Calculations on the reaction Zr(OH)* + 3 F* → ZrF3(OH)(g) at the added Zr atom (originally bonded to 6 F) on β-ZrF4(100) with one added ZrF4 unit (1.54 nm² cell) with ωB97M-V//r²SCAN+rVV10 (remark: not checked against measurements) yield an energy to desorb the etch product of 2.30 eV.
Calculations on a Cl atom (bonded to Si; one of 4 alike) of intact adsorbed SiCl4 on AlN(10-10), with one OH on each top Al and one H on each top N (coverage 1.08 per nm²) with r²SCAN ΔSCF on r²SCAN+rVV10 geometries (remark: its lab check passed, but had no case like this; the surface is metastable, as it has a lower form; at best metastable, as a reacted form is lower) yield a Cl 2p3/2 binding energy (referenced to the vacuum level of the adsorbate-free surface, calibrated to one measured line) of 203.16 eV.
Calculations on gaseous Zr(OOH)F3 with ωB97X-D3(BJ) yield a molecular dipole moment of 2.40 D.
Calculations on interstitial Ti in BN (F-43m) (neutral) with HSE06 (partly with r²SCAN force constants) + T-matrix and Boltzmann transport (remark: the same calculation in r2SCAN missed its lab check; from a small supercell, whose images affect the defect strongly) yield a number density of defects degrading the 300 K lattice thermal conductivity by 10% of 2.4e+18 cm⁻³ and a number density of defects degrading the 300 K lattice thermal conductivity by 50% of 3.5e+19 cm⁻³.
Calculations on Ag at the Σ5 (310)/[001] symmetric tilt GB in body-centred cubic W (one solute atom per 0.79 nm²) with r²SCAN (remark: only its sign was checked against measurements) yield a solute-induced change in the work of separation per solute atom in the Rice-Wang model, lowest-energy site on either fracture surface (negative = embrittling) of -2.37 eV and a change in the Griffith work of interfacial separation due to the solute (most stable site on either fracture surface) of -0.48 J m-2.
Calculations on a Si atom (bonded to 3 O at 1.65 to 1.70 Å and 1 Si at 2.41 Å; 1.2 Å from the defect's centre; 5.1 Å into the amorphous SiO2 from the electrode's outer plane) at an O vacancy (3.9 Å into the amorphous SiO2 from the electrode's outer plane) in a stack of amorphous SiO2 layer between (001)-oriented TaN electrodes with an additional 4.0 oxygen atoms per square nanometre with PBEsol ΔSCF on r²SCAN geometries (remark: atoms' shifts narrowly missed their lab check; one small model of the interface; the oxide's binding energies are probably too high) yield a Si 2p XPS peak position in binding energy (E_F = 0, calibrated to one measured peak) of 102.27 eV.
With harmonic transition-state theory on r²SCAN+rVV10//rev-vdW-DF2, we obtain for the reaction HCl* → Cl* + H* on Si-terminated CoSi2(111) precovered with 5.4 N per nm² (1.12 nm² cell) (remark: the same calculation in rev-vdW-DF2 missed its lab check on clean surfaces' barriers; the surface itself rearranges; the layer rearranges into a lower form than its reference; an adsorbed state may be short-lived; only a state on top of the layer, and a chemisorbed one may have been missed; counts from the reactant's rearranged layer; may include a further rebuilding of the surface; the layer is metastable) a log10 of the forward rate constant in s⁻¹ at 200 °C of 11.2, a log10 of the forward rate constant in s⁻¹ at 300 °C of 11.3 and a log10 of the forward rate constant in s⁻¹ at 400 °C of 11.4.
With optB86b-vdW on r²SCAN geometries, we obtain for Ru migration by the vacancy mechanism in RhSi (Pnma) (on Rh's site, paired with a vacancy of Rh, axes b < a < c) (remark: the same calculation in r2SCAN missed its lab check) an E_a for diffusion at constant c_v of 2.68 eV.